Relaxed structures from a DFT study of Co on Ga's site at the perfect basal screw dislocation in GaN (P63mc)

They can include metastable forms and reference structures, such as a clean host or a free molecule. Learned potentials proposed many of the starting structures, and made any amorphous part.

The defect in the perfect supercell (CoGa287N288, charge -1, net moment 3 μB), relaxed in r2SCAN:
576
Lattice="16.5425 -15.5511 0 16.5425 15.5511 0 0 0 12.7345" pbc="T T T"
N 18.381 -13.535 0
Ga 14.711 -12.969 0
N 14.702 -11.009 0
N 20.229 -10.998 0
Ga 12.868 -10.374 0
Ga 18.381 -10.388 0
N 12.863 -8.418 0
N 18.381 -8.421 0
N 23.897 -8.418 0
Ga 9.188 -7.779 0
Ga 14.703 -7.782 0
Ga 20.218 -7.787 0
N 9.188 -5.827 0
N 14.702 -5.826 0
N 20.219 -5.828 0
N 25.735 -5.827 0
Ga 7.348 -5.186 0
Ga 12.864 -5.189 0
Ga 18.381 -5.193 0
Ga 23.897 -5.189 0
N 7.351 -3.235 0
N 12.866 -3.235 0
N 18.381 -3.237 0
N 23.895 -3.235 0
N 29.408 -3.235 0
Ga 3.676 -2.576 0
Ga 9.186 -2.595 0
Ga 14.704 -2.599 0
Ga 20.219 -2.6 0
Ga 25.735 -2.596 0
N 3.738 -0.662 0
N 9.194 -0.643 0
N 14.705 -0.645 0
N 20.218 -0.646 0
N 25.73 -0.643 0
N 31.243 -0.643 0
Co 1.839 -0.005 0
Ga 7.347 -0.007 0
Ga 12.866 -0.006 0
Ga 18.38 -0.008 0
Ga 23.895 -0.006 0
Ga 29.415 -0.005 0
N 7.355 1.949 0
N 12.868 1.947 0
N 18.38 1.945 0
N 23.893 1.947 0
N 29.407 1.95 0
Ga 3.66 2.581 0
Ga 9.188 2.586 0
Ga 14.705 2.586 0
Ga 20.218 2.585 0
Ga 25.733 2.587 0
N 9.193 4.541 0
N 14.706 4.538 0
N 20.218 4.537 0
N 25.731 4.54 0
Ga 7.352 5.177 0
Ga 12.867 5.178 0
Ga 18.38 5.177 0
Ga 23.894 5.178 0
N 12.867 7.13 0
N 18.38 7.127 0
N 23.893 7.13 0
Ga 9.192 7.771 0
Ga 14.706 7.77 0
Ga 20.217 7.772 0
N 14.705 9.719 0
N 20.218 9.719 0
Ga 12.871 10.365 0
Ga 18.381 10.373 0
N 18.381 12.314 0
Ga 14.71 12.959 0
N 15.62 -13.6 1.594
Ga 17.47 -12.97 1.578
N 11.944 -11.01 1.592
N 17.456 -10.998 1.599
Ga 15.624 -10.374 1.593
Ga 21.138 -10.374 1.591
N 10.107 -8.419 1.592
N 15.62 -8.416 1.592
N 21.141 -8.415 1.594
Ga 11.945 -7.781 1.592
Ga 17.462 -7.787 1.591
Ga 22.977 -7.782 1.592
N 6.433 -5.83 1.592
N 11.945 -5.827 1.592
N 17.461 -5.829 1.592
N 22.978 -5.826 1.592
Ga 10.106 -5.188 1.592
Ga 15.623 -5.192 1.592
Ga 21.138 -5.192 1.591
Ga 26.655 -5.188 1.592
N 4.597 -3.243 1.596
N 10.109 -3.235 1.592
N 15.623 -3.237 1.592
N 21.138 -3.237 1.592
N 26.652 -3.235 1.592
Ga 6.427 -2.591 1.592
Ga 11.945 -2.597 1.592
Ga 17.461 -2.6 1.591
Ga 22.977 -2.598 1.592
Ga 28.493 -2.595 1.591
N 0.889 -0.662 1.642
N 6.447 -0.641 1.6
N 11.949 -0.644 1.592
N 17.462 -0.646 1.592
N 22.974 -0.645 1.592
N 28.486 -0.642 1.591
Ga 4.589 -0.009 1.578
Ga 10.108 -0.005 1.592
Ga 15.623 -0.007 1.592
Ga 21.137 -0.007 1.592
Ga 26.653 -0.005 1.591
Ga 32.182 -0.009 1.593
N 10.111 1.949 1.592
N 15.624 1.946 1.592
N 21.137 1.946 1.592
N 26.649 1.949 1.592
N 4.6 1.952 1.593
Ga 6.429 2.584 1.591
Ga 11.947 2.586 1.592
Ga 17.462 2.585 1.592
Ga 22.975 2.586 1.592
Ga 28.491 2.586 1.591
N 6.438 4.542 1.593
N 11.95 4.539 1.592
N 17.462 4.536 1.592
N 22.974 4.538 1.592
Ga 10.111 5.179 1.591
Ga 15.624 5.178 1.592
Ga 21.137 5.178 1.591
Ga 26.651 5.179 1.592
N 10.112 7.132 1.592
N 15.624 7.129 1.592
N 21.137 7.128 1.592
Ga 11.95 7.772 1.592
Ga 17.462 7.772 1.591
Ga 22.974 7.771 1.591
N 11.949 9.723 1.592
N 17.462 9.719 1.591
Ga 15.626 10.365 1.591
Ga 21.135 10.365 1.592
N 15.619 12.308 1.591
Ga 17.462 12.975 1.592
N 18.38 -13.599 3.186
Ga 14.707 -12.967 3.18
N 14.7 -11.009 3.185
N 20.22 -11.008 3.184
Ga 12.866 -10.374 3.184
Ga 18.379 -10.374 3.183
N 12.864 -8.418 3.184
N 18.382 -8.415 3.185
N 23.898 -8.418 3.184
Ga 9.188 -7.78 3.183
Ga 14.703 -7.782 3.183
Ga 20.219 -7.782 3.184
N 9.189 -5.827 3.184
N 14.703 -5.827 3.184
N 20.219 -5.826 3.184
N 25.735 -5.827 3.184
Ga 7.349 -5.186 3.183
Ga 12.865 -5.189 3.184
Ga 18.38 -5.192 3.183
Ga 23.897 -5.189 3.184
N 7.353 -3.235 3.184
N 12.866 -3.236 3.183
N 18.38 -3.237 3.183
N 23.895 -3.235 3.184
N 29.408 -3.235 3.184
Ga 3.673 -2.592 3.18
Ga 9.188 -2.595 3.184
Ga 14.704 -2.599 3.183
Ga 20.219 -2.6 3.183
Ga 25.735 -2.596 3.184
N 3.679 -0.642 3.185
N 9.196 -0.643 3.186
N 14.705 -0.645 3.184
N 20.218 -0.646 3.183
N 25.731 -0.643 3.183
N 31.233 -0.641 3.189
Ga 1.829 -0.009 3.169
Ga 7.354 -0.003 3.185
Ga 12.866 -0.006 3.184
Ga 18.38 -0.007 3.183
Ga 23.895 -0.006 3.183
Ga 29.407 -0.004 3.185
N 12.868 1.948 3.184
N 18.38 1.945 3.184
N 23.893 1.948 3.184
N 7.356 1.951 3.185
N 29.405 1.951 3.185
Ga 3.673 2.582 3.178
Ga 9.19 2.587 3.184
Ga 14.705 2.586 3.183
Ga 20.218 2.585 3.183
Ga 25.732 2.587 3.183
N 9.194 4.542 3.184
N 14.706 4.538 3.184
N 20.218 4.537 3.184
N 25.73 4.54 3.184
Ga 7.353 5.178 3.183
Ga 12.868 5.179 3.183
Ga 18.38 5.178 3.183
Ga 23.893 5.179 3.184
N 12.868 7.131 3.184
N 18.38 7.128 3.184
N 23.893 7.131 3.184
Ga 9.192 7.771 3.184
Ga 14.707 7.772 3.184
Ga 20.218 7.771 3.184
N 14.705 9.721 3.184
N 20.219 9.718 3.184
Ga 12.87 10.365 3.183
Ga 18.381 10.365 3.183
N 18.383 12.308 3.186
Ga 14.709 12.961 3.18
N 15.622 -13.601 4.776
Ga 17.464 -12.967 4.771
N 11.944 -11.009 4.776
N 17.46 -11.008 4.777
Ga 15.623 -10.375 4.775
Ga 21.137 -10.375 4.774
N 10.107 -8.418 4.776
N 15.622 -8.418 4.776
N 21.14 -8.418 4.776
Ga 11.946 -7.781 4.775
Ga 17.462 -7.783 4.775
Ga 22.977 -7.782 4.775
N 6.432 -5.828 4.775
N 11.945 -5.827 4.776
N 17.461 -5.827 4.776
N 22.977 -5.827 4.775
Ga 10.107 -5.188 4.775
Ga 15.622 -5.191 4.775
Ga 21.138 -5.191 4.775
Ga 26.655 -5.188 4.775
N 4.596 -3.235 4.776
N 10.11 -3.235 4.776
N 15.623 -3.236 4.775
N 21.138 -3.236 4.775
N 26.652 -3.235 4.776
Ga 6.43 -2.594 4.775
Ga 11.946 -2.597 4.775
Ga 17.461 -2.599 4.775
Ga 22.976 -2.598 4.775
Ga 28.492 -2.594 4.775
N 0.921 -0.641 4.785
N 6.436 -0.641 4.777
N 11.95 -0.644 4.776
N 17.462 -0.646 4.775
N 22.974 -0.644 4.775
N 28.483 -0.642 4.777
Ga 4.592 -0.004 4.771
Ga 10.111 -0.004 4.776
Ga 15.624 -0.007 4.775
Ga 21.137 -0.007 4.775
Ga 26.65 -0.004 4.776
Ga 32.169 -0.007 4.772
N 10.112 1.95 4.776
N 15.624 1.946 4.775
N 21.137 1.946 4.775
N 26.649 1.949 4.776
N 4.597 1.951 4.775
Ga 6.432 2.586 4.774
Ga 11.948 2.587 4.776
Ga 17.462 2.585 4.775
Ga 22.975 2.586 4.775
Ga 28.49 2.587 4.775
N 6.435 4.542 4.776
N 11.95 4.54 4.776
N 17.462 4.537 4.775
N 22.974 4.539 4.775
Ga 10.111 5.179 4.776
Ga 15.624 5.179 4.775
Ga 21.137 5.178 4.775
Ga 26.65 5.179 4.775
N 10.112 7.133 4.776
N 15.624 7.13 4.776
N 21.137 7.129 4.776
Ga 11.95 7.772 4.775
Ga 17.462 7.772 4.775
Ga 22.973 7.772 4.775
N 11.949 9.724 4.776
N 17.462 9.721 4.776
Ga 15.626 10.367 4.774
Ga 21.135 10.366 4.774
N 15.624 12.317 4.775
Ga 17.466 12.961 4.772
N 18.381 -13.598 6.367
Ga 14.707 -12.967 6.367
N 14.702 -11.01 6.367
N 20.22 -11.008 6.367
Ga 12.866 -10.373 6.367
Ga 18.38 -10.375 6.367
N 12.864 -8.418 6.367
N 18.381 -8.418 6.367
N 23.897 -8.418 6.367
Ga 9.188 -7.779 6.367
Ga 14.704 -7.782 6.367
Ga 20.219 -7.783 6.367
N 9.188 -5.827 6.367
N 14.703 -5.827 6.367
N 20.219 -5.827 6.367
N 25.734 -5.827 6.367
Ga 7.349 -5.186 6.367
Ga 12.865 -5.19 6.367
Ga 18.38 -5.191 6.367
Ga 23.896 -5.189 6.367
N 7.353 -3.235 6.367
N 12.866 -3.236 6.367
N 18.381 -3.236 6.367
N 23.895 -3.236 6.367
N 29.41 -3.234 6.367
Ga 3.675 -2.593 6.367
Ga 9.188 -2.595 6.367
Ga 14.704 -2.598 6.367
Ga 20.219 -2.599 6.367
Ga 25.734 -2.597 6.367
N 3.68 -0.641 6.367
N 9.193 -0.642 6.367
N 14.706 -0.645 6.367
N 20.218 -0.645 6.367
N 25.728 -0.643 6.367
N 31.244 -0.641 6.367
Ga 1.838 -0.003 6.367
Ga 7.35 -0.004 6.367
Ga 12.868 -0.005 6.367
Ga 18.38 -0.007 6.367
Ga 23.893 -0.005 6.367
Ga 29.41 -0.005 6.367
N 12.868 1.948 6.367
N 18.38 1.946 6.367
N 23.892 1.948 6.367
N 29.406 1.95 6.367
N 7.355 1.951 6.367
Ga 3.676 2.586 6.367
Ga 9.19 2.587 6.367
Ga 14.705 2.586 6.367
Ga 20.218 2.585 6.367
Ga 25.731 2.587 6.367
N 9.193 4.542 6.367
N 14.706 4.538 6.367
N 20.218 4.537 6.367
N 25.73 4.541 6.367
Ga 7.353 5.178 6.367
Ga 12.868 5.18 6.367
Ga 18.38 5.178 6.367
Ga 23.893 5.179 6.367
N 12.869 7.132 6.367
N 18.381 7.129 6.367
N 23.893 7.132 6.367
Ga 9.192 7.771 6.367
Ga 14.707 7.773 6.367
Ga 20.218 7.772 6.367
N 14.706 9.724 6.367
N 20.218 9.722 6.367
Ga 12.87 10.365 6.367
Ga 18.38 10.367 6.367
N 18.381 12.315 6.367
Ga 14.709 12.959 6.367
N 0.921 -0.641 7.949
N 15.622 -13.601 7.958
Ga 17.464 -12.967 7.963
N 11.944 -11.009 7.958
N 17.46 -11.008 7.957
Ga 15.623 -10.375 7.96
Ga 21.137 -10.375 7.96
N 10.107 -8.418 7.959
N 15.622 -8.418 7.959
N 21.14 -8.418 7.958
Ga 11.946 -7.781 7.959
Ga 17.462 -7.783 7.959
Ga 22.977 -7.782 7.959
N 6.432 -5.828 7.959
N 11.945 -5.827 7.959
N 17.461 -5.827 7.959
N 22.977 -5.827 7.959
Ga 10.107 -5.188 7.959
Ga 15.622 -5.191 7.959
Ga 21.138 -5.191 7.959
Ga 26.655 -5.188 7.959
N 4.596 -3.235 7.958
N 10.11 -3.235 7.959
N 15.623 -3.236 7.959
N 21.138 -3.236 7.959
N 26.652 -3.235 7.959
Ga 6.43 -2.594 7.96
Ga 11.946 -2.597 7.959
Ga 17.461 -2.599 7.959
Ga 22.976 -2.598 7.959
Ga 28.493 -2.594 7.959
N 6.436 -0.641 7.958
N 11.95 -0.644 7.958
N 17.462 -0.646 7.959
N 22.974 -0.644 7.959
N 28.483 -0.642 7.957
Ga 4.592 -0.004 7.963
Ga 10.111 -0.004 7.958
Ga 15.624 -0.007 7.959
Ga 21.137 -0.007 7.959
Ga 26.65 -0.004 7.958
Ga 32.169 -0.007 7.962
N 10.112 1.95 7.958
N 15.624 1.946 7.959
N 21.137 1.946 7.959
N 26.649 1.949 7.958
N 4.597 1.951 7.959
Ga 6.432 2.586 7.96
Ga 11.948 2.587 7.959
Ga 17.462 2.585 7.959
Ga 22.975 2.586 7.959
Ga 28.49 2.587 7.959
N 6.435 4.542 7.959
N 11.95 4.54 7.959
N 17.462 4.537 7.959
N 22.974 4.539 7.959
Ga 10.111 5.179 7.959
Ga 15.624 5.179 7.959
Ga 21.137 5.178 7.959
Ga 26.65 5.179 7.959
N 10.112 7.133 7.959
N 15.624 7.13 7.959
N 21.137 7.129 7.958
Ga 11.95 7.772 7.959
Ga 17.462 7.772 7.959
Ga 22.973 7.772 7.959
N 11.949 9.724 7.959
N 17.462 9.721 7.958
Ga 15.626 10.367 7.96
Ga 21.135 10.366 7.96
N 15.624 12.317 7.96
Ga 17.466 12.961 7.963
N 18.38 -13.599 9.548
N 14.7 -11.009 9.549
N 18.382 -8.415 9.549
N 3.679 -0.642 9.549
N 9.196 -0.643 9.548
N 31.232 -0.641 9.545
Ga 7.354 -0.003 9.55
Ga 29.408 -0.004 9.549
N 7.356 1.951 9.549
N 29.405 1.951 9.55
N 14.705 9.721 9.55
N 18.383 12.308 9.548
Ga 14.707 -12.967 9.554
N 20.22 -11.008 9.55
Ga 12.866 -10.374 9.55
Ga 18.379 -10.374 9.551
N 12.864 -8.418 9.55
N 23.898 -8.418 9.55
Ga 9.188 -7.78 9.551
Ga 14.703 -7.782 9.551
Ga 20.219 -7.782 9.55
N 9.189 -5.827 9.551
N 14.703 -5.827 9.55
N 20.219 -5.826 9.55
N 25.735 -5.827 9.551
Ga 7.349 -5.186 9.552
Ga 12.865 -5.189 9.551
Ga 18.38 -5.192 9.551
Ga 23.897 -5.189 9.551
N 7.353 -3.235 9.55
N 12.866 -3.236 9.551
N 18.38 -3.237 9.551
N 23.895 -3.235 9.55
N 29.408 -3.235 9.55
Ga 3.673 -2.592 9.554
Ga 9.188 -2.595 9.551
Ga 14.704 -2.599 9.551
Ga 20.219 -2.6 9.551
Ga 25.735 -2.596 9.551
N 14.705 -0.645 9.551
N 20.218 -0.646 9.551
N 25.731 -0.643 9.551
Ga 1.829 -0.008 9.565
Ga 12.866 -0.006 9.551
Ga 18.38 -0.007 9.551
Ga 23.895 -0.006 9.551
N 12.868 1.948 9.551
N 18.38 1.945 9.551
N 23.893 1.948 9.551
Ga 3.673 2.582 9.556
Ga 9.19 2.587 9.55
Ga 14.705 2.586 9.551
Ga 20.218 2.585 9.551
Ga 25.732 2.587 9.551
N 9.194 4.542 9.55
N 14.706 4.538 9.551
N 20.218 4.537 9.551
N 25.73 4.54 9.551
Ga 7.353 5.178 9.551
Ga 12.868 5.179 9.551
Ga 18.38 5.178 9.551
Ga 23.893 5.179 9.551
N 12.868 7.131 9.551
N 18.38 7.128 9.551
N 23.893 7.131 9.55
Ga 9.192 7.771 9.551
Ga 14.707 7.772 9.551
Ga 20.218 7.771 9.551
N 20.219 9.718 9.55
Ga 12.87 10.365 9.551
Ga 18.381 10.365 9.552
Ga 14.709 12.961 9.555
N 15.62 -13.599 11.14
N 11.944 -11.01 11.143
N 17.456 -10.998 11.135
Ga 15.624 -10.374 11.142
Ga 21.138 -10.374 11.144
N 10.107 -8.419 11.143
N 15.62 -8.415 11.142
N 21.141 -8.415 11.141
Ga 11.945 -7.781 11.143
Ga 17.462 -7.787 11.144
Ga 22.977 -7.782 11.142
N 6.433 -5.83 11.143
N 11.945 -5.827 11.143
N 17.461 -5.829 11.143
N 22.978 -5.826 11.143
Ga 10.106 -5.188 11.143
Ga 15.623 -5.192 11.143
Ga 21.138 -5.192 11.143
Ga 26.655 -5.188 11.143
N 4.597 -3.243 11.139
N 10.109 -3.235 11.143
N 15.623 -3.237 11.143
N 21.138 -3.237 11.143
N 26.652 -3.235 11.142
Ga 6.427 -2.591 11.142
Ga 11.945 -2.597 11.143
Ga 17.461 -2.6 11.143
Ga 22.977 -2.598 11.143
Ga 28.493 -2.595 11.143
N 0.889 -0.662 11.092
N 6.447 -0.641 11.134
N 11.949 -0.644 11.142
N 17.462 -0.646 11.143
N 22.974 -0.645 11.143
N 28.486 -0.642 11.143
Ga 10.108 -0.005 11.143
Ga 15.623 -0.007 11.143
Ga 21.137 -0.007 11.143
Ga 26.653 -0.005 11.143
Ga 32.182 -0.009 11.141
N 10.111 1.949 11.142
N 15.624 1.946 11.143
N 21.137 1.946 11.143
N 26.649 1.949 11.142
N 4.6 1.952 11.142
Ga 6.429 2.584 11.143
Ga 11.947 2.586 11.143
Ga 17.462 2.585 11.143
Ga 22.975 2.586 11.143
Ga 28.491 2.586 11.143
N 6.438 4.542 11.142
N 11.95 4.539 11.142
N 17.462 4.536 11.143
N 22.974 4.538 11.143
Ga 10.111 5.179 11.143
Ga 15.624 5.178 11.143
Ga 21.137 5.178 11.143
Ga 26.651 5.179 11.143
N 10.112 7.132 11.143
N 15.624 7.129 11.142
N 21.137 7.128 11.143
Ga 11.95 7.772 11.143
Ga 17.462 7.772 11.143
Ga 22.974 7.771 11.143
N 11.949 9.723 11.143
N 17.462 9.719 11.143
Ga 15.626 10.365 11.143
Ga 21.135 10.365 11.143
N 15.619 12.308 11.143
Ga 17.462 12.975 11.142
Ga 17.47 -12.97 11.157
Ga 4.589 -0.009 11.157
